Calculated properties

rev-vdW-DF2//r2SCAN+rVV10 gives the reaction [C4H12NSi]* + Hf(NMe2)4 → NMe2* + [C4H12NSi]Hf(NMe2)3* (Hf(NMe2)4 = tetrakis(dimethylamido)hafnium) at a full inhibitor layer of bis(dimethylamino)dimethylsilane (bound by SiMe2(NMe2)2 → SiC4H12N* + C2H6N*; 1.1 per nm²), less one molecule per cell, on clean (100)-oriented TiN surface (1.78 nm² cell) (remark: not checked against measurements; from a constrained structure, not a true saddle; its electronic state is in doubt) a transition-state energy relative to the separated reactants of 2.29 eV and an activation energy from the adsorbed state of 4.84 eV.
optB86b-vdW on r2SCAN geometries gives a W atom occupying an Al lattice site in tetragonal titanium trialuminide in #139 (the lowest of the inequivalent sites, rich limits set by the pure elements or spontaneous vacancies, ignoring other compounds) (remark: not checked against measurements) a solution energy of W under Ti-rich conditions, relative to bulk W of 0.71 eV and a solution energy of W under Al-rich conditions, relative to bulk W of 1.24 eV.
ωB97M-V//r2SCAN+rVV10 predicts that the reaction O-H* + HfCp2Cl2 → O-Hf(C5H5)Cl2* + CpH (HfCp2Cl2 = dichlorobis(cyclopentadienyl)hafnium) at a full inhibitor layer of (dimethylamino)trimethylsilane (bound by SiMe3(NMe2) + H* → SiC3H9* + C2H7N; 2.5 per nm²) on amorphous HfO$_2$ with 6.7 OH/nm² (1.19 nm² cell) (remark: not checked against measurements; from a constrained structure, not a true saddle; one patch of a glass that a learned potential made) has a transition-state energy relative to the separated reactants of 1.88 eV, an activation energy from the adsorbed state of 2.82 eV and a ΔE‡ shift of the TS level by the inhibitor (inhibited − uninhibited, best site on each) of 2.54 eV.
r2SCAN+rVV10 gives SiH$_2$I$_2$ on an otherwise clean Co(0001) surface (coverage 1.19 per nm², intact) (remark: at best metastable, as a reacted form is lower in r2SCAN+rVV10) an adsorption-induced deformation energy of the surface of 0.09 eV, an E$_{def}$(adsorbate) of 0.11 eV, an interaction energy of the strained adsorbate and surface in the distortion/interaction analysis of -1.34 eV, a nonlocal vdW term of the adsorption energy of -0.63 eV, a change in zero-point energy upon adsorption of -0.03 eV and an ω$_{max}$ of the adsorbate (harmonic) of 2234 cm^-1.
rev-vdW-DF2 gives splitting of COOH* into co-products CO* and OH* on the (111) face of platinum (remark: not checked against measurements) a ΔE$_{rxn}$ (species adsorbed separately) of 0.13 eV.
r2SCAN+rVV10 predicts that a (100)-cut slab of B1-ZnO (Fm-3m) with 4 cationic layers and vacuum on both sides (bare) (remark: not checked against measurements; the k-mesh can miss a band edge) has an E$_{vac}$ − E$_{VBM}$ averaged over both surfaces of 5.26 eV, a depth of the conduction band minimum below the vacuum level, averaged over both faces of 3.91 eV and a calculated bandgap energy (counting any surface states) of 1.4 eV.
r2SCAN+rVV10 predicts that substitutional nitrogen on the selenium sublattice of a suspended 2H-WSe$_2$ monolayer at 2% compressive biaxial strain (remark: a lower bound, as the guest's own compounds aren't counted; not checked against measurements) has a defect formation energy in the neutral charge state, W-rich limit, N$_2$ gas as the N reservoir of 0.15 eV and a defect formation energy in the neutral charge state, Se-rich limit, N$_2$ gas as the N reservoir of 0.94 eV.
ωB97M-V/C-PCM//B3LYP-D4 predicts that the aqueous reaction HF + GeH(GeH3)2(SiH3) → GeF(GeH3)2(SiH3) + H2 (undissociated molecules at 1 mol/L in pure water, no explicit solvent) (remark: checked against only a few measurements) has a Gibbs free energy change for the reaction at 25 °C of -19.5 kJ/mol.
LDA on r2SCAN+rVV10 geometries gives a Pca2_1 Hf$_{0.5}$Zr$_{0.5}$O$_2$ (001) slab in vacuum (6 cation layers) (polar axis c, Hf and Zr in alternate planes, with 2 H2O taken up on each face per 26 Å² cell, faces named by its polarization as cut) (remark: the same calculation in r2SCAN+rVV10 missed its lab check; the film left that phase as it relaxed, and what it became depends on the search; rough, as the bare film leaves this phase) a total-energy change on adsorption per H$_2$O added to the pristine slab (negative if stabilizing) of -2.166 eV.
r2SCAN+rVV10//rev-vdW-DF2 gives Ti(C$_2$H$_4$)Br$_3$ dissociation into TiBr$_3$ and C$_2$H$_4$ on the Al-terminated (110) surface of γ-TiAl (remark: the same calculation in rev-vdW-DF2 missed its lab check; the slab's lower magnetic state isn't used) an E$_a$ from the adsorbed reactant of 0.64 eV.
r2SCAN-D4//ωB97X-D3(BJ) gives the gas-phase dissociative electron attachment e⁻ + RhCp(PH3) → Rh(PH3)⁻ + Cp (remark: not checked against measurements; a ground state's spin is unsure) a 0 K thermochemical threshold energy of 2.53 eV.
PBE0-D3(BJ)//ωB97X-D3(BJ) predicts that the gas-phase dissociation guan → (CH3)2CHNC(N(CH3)2)NC(CH3)2 + H (parent molecule: the neutral radical of the N,N'-diisopropyl-2-dimethylamidoguanidinato ligand) (remark: not checked against measurements) has a BDE(0 K) of 1.16 eV.